DFT results

When the (001) face of In4Rh (space group P4/mmm) (6.0 Å thin film) is calculated with r2SCAN+rVV10, the calculated electronic band gap is 0.0 eV.